{"compound": "lead tungsten oxide (PbW2O8)", "space_group": "P2/c", "method": "an optimally tuned hybrid (PBE-based)", "short-range HFX fraction αSR (tuned) [%]": 20.9, "⟨r²⟩ − ⟨r⟩² of the Wannier function used for tuning [Å²]": 1.05}
{"compound": "orthorhombic perovskite thulium nickelate", "method": "r²SCAN", "mass density [g/cm³]": 8.99, "E_compound − E_competing phases [meV atom⁻¹]": -42}
{"compound": "SrAl2S4", "space_group": "Fddd", "method": "HSE06", "E_form [eV/atom]": -1.63}
{"compound": "ordered Hf0.75Zr0.25N", "space_group": "P6_3/mmc", "system": "B at an interstitial site", "method": "r²SCAN", "remark": "with one N atom pushed out of its site", "B binding energy (one added atom) [eV]": -2.80, "relaxation volume of one B interstitial [Å³]": 13.1}